Calculated properties

In$_{3}$AlP$_{3}$As (Cm, No. 8), neutral arsenic vacancy (V$_{As}$) (site 2 of 2), 32-atom cell, chemical potentials of the pure elements | DFT (LDA) (remark: doubtful: it includes the strain energy of another functional's geometry) | ΔE$_{f}$ 3.15 eV
CoNi$_{7}$Ge$_{4}$ (cobalt nickel germanide) (Pm, No. 6), silver substituting for nickel (Ag$_{Ni}$) (site 2 of 7), substitution level 1/14 | DFT-r2SCAN | near-Fermi-level density of states (DOS, window half-width ≈ 0.4 eV) 0.493 states/eV per atom
Eu$_{2}$O$_{2}$S (P$\bar{3}$m1, No. 164), (10$\bar{1}$1) facet, 5.9 Å thick film | DFT-HSE06 | ionization energy 2.27 eV
Ti$_{6}$V$_{2}$CN$_{3}$ (Cm, No. 8) | DFT-r2SCAN | near-Fermi-level density of states (DOS, window half-width ≈ 0.4 eV) 0.615 states/eV per atom
Y$_{3}$PtIn$_{3}$Sn$_{2}$ intermetallic, (10$\bar{1}$0) surface slab, ~13 Å thick, indexed on the ordered crystal's axes | TM | near-Fermi-level density of states (DOS, window half-width ≈ 0.2 eV) 0.378 states/eV per atom
RhPt2Ni2Al5 (P4/mmm) | HSEsol+SOC | theoretical bandgap 0.00 eV
Cd$_{3}$ZnS$_{4}$ (cadmium zinc sulfide) (Cc, No. 9), neutral zinc vacancy (V$_{Zn}$), 32-atom host supercell | DFT-PBEsol (remark: doubtful) | net spin magnetization integrated over the cell 0.154 μB | maximum atom-resolved spin moment 0.032 μB
TiCoNi4Al4 (P1), neutral Ni vacancy (next to 6 Al and 2 Ti), 30-atom cell | DFT (LDA) | near-Fermi-level density of states (DOS, window half-width ≈ 0.4 eV) 0.578 states/eV per atom
Sc$_{2}$Pd$_{2}$Ge$_{3}$ (scandium palladium germanide) (P2$_{1}$/m, No. 11), neutral hydrogen interstitial (H$_{i}$), 28-atom cell, chemical potentials of the pure elements | DFT-HSE06 (remark: doubtful: it includes the strain energy of another functional's geometry) | ΔE$_{f}$ 0.40 eV
CdHg$_{3}$STe$_{3}$ (Amm2, No. 38) | r²SCAN+SOC | theoretical HOMO-LUMO energy gap ΔE$_{HL}$ 0.019 eV
Y$_{6}$TaNbO$_{14}$ (yttrium tantalum niobium oxide) (C2/m, No. 12), neutral oxygen vacancy (V$_{O}$) (site 4 of 5), 44-atom cell, chemical potentials of the pure elements | MACE-MPA-0 (machine-learned potential) | ΔE$_{f}$ 6.54 eV
MnNi$_{2}$Al$_{3}$ intermetallic, (110) surface slab, around 8 angstroms thick, outermost aluminum swapped out for gallium | HSEsol | magnetic moment 0.54 μB/atom
MgNi4Ga3 (R-3m) | DFT-PBEsol | wavenumber of the lowest-lying optical phonon at the Brillouin zone centre (negative if imaginary) 72.27 1/cm
Y$_{2}$Cu$_{2}$Ga intermetallic (Cmmm, No. 65), (110) facet, 7.7 Å thick film | optPBE-vdW | near-Fermi-level density of states (DOS, window half-width ≈ 0.2 eV) 0.746 states/eV per atom
Ti10B5CSi4 (Pm) | DFT-PBEsol | heat of formation -0.58 eV atom⁻¹
InAl4As2Sb3 (Cm) | DFT-r2SCAN | electron band mass 0.27 m_0
Sc3BiTe2 (I4/mmm), (001) surface, 8.8 Å film | DFT-PBEsol | near-Fermi-level density of states (DOS, window half-width ≈ 0.2 eV) 0.580 states/eV per atom
YScInN$_{3}$ (yttrium scandium indium nitride) (Pmmn, No. 59), (010) facet, 11.8 Å thick film | DFT-r2SCAN | ionization energy 3.92 eV
AgTaCl$_{6}$ (silver tantalum chloride) (R$\bar{3}$, No. 148), nickel substituting for silver (Ni$_{Ag}$), substitution level 1/4 | DFT-r2SCAN | ΔE$_{sub}$ 0.35 eV
Ti$_{13}$Ni$_{2}$ intermetallic (P$\bar{1}$, No. 2), molybdenum substituting for titanium (Mo$_{Ti}$) (next to 3 Ni and 11 Ti), 7.69% Mo-doped | HISS | near-Fermi-level density of states (DOS, window half-width ≈ 0.4 eV) 0.555 states/eV per atom
hcp Sn (P6$_{3}$/mmc, No. 194), (11$\bar{2}$0) facet, 10.1 Å thick film | DFT-HSE06 (remark: doubtful: it includes the strain energy of another functional's geometry) | surface energy per unit area 0.43 J/m^2 [measured: Sn (I41/amd): mean surface energy 0.69 J/m²]
SrCuO$_{4}$ (strontium copper oxide) (P$\bar{1}$, No. 2) | DFT-HSE06 | cell volume per atom 13.2 Å3/atom
Zr$_{2}$IBr$_{5}$ (Amm2, No. 38) | r²SCAN+D3(BJ) | lattice constant a 6.306 angstrom | b-axis lattice constant 11.75 angstrom | cell parameter along the c axis 7.070 angstrom
Ge$_{5}$SiC (Imm2, No. 44) | GFN1-xTB (tight binding) | near-Fermi-level density of states (DOS, window half-width ≈ 0.4 eV) 0.110 states/eV per atom